Simulation summary

| Crystal | Symmetry | Functional | Bulk modulus [GPa] |
|---|---|---|---|
| CaLaCoCuGe$_2$N$_2$ | Pmm2 | r2SCAN | 114 |
| Co$_2$AlSi$_3$ | Pn-3m | r2SCAN | 177 |
| NaHg$_{11}$Zn$_5$RuO$_{18}$ | P1 | r2SCAN | 35 |
| Al$_2$SnF$_8$ | P2/c | r2SCAN | 41 |
| Rb3Er2SbS6 | C2/m | r2SCAN | 47 |
| Fe$_2$RhO$_3$(BO$_3$) | Pm | r²SCAN+U | 188 |
| Lu$_{15}$NiScTi$_7$O$_{40}$ | P1 | r2SCAN | 135 |
| Ba$_2$Nb$_7$O$_6$N$_4$ | I4/mmm | r2SCAN | 182 |
| TiTaVCo$_3$Sn$_2$Bi | Cm | r2SCAN | 156 |
| Li$_4$Cd$_2$As$_2$S | P-3m1 | r²SCAN+rVV10 | 46 |
| GdIn$_{17}$As$_6$TeSe$_{35}$ | P1 | r²SCAN+rVV10 | 26 |
| AcAl3 | P63/mmc | r2SCAN | 62 |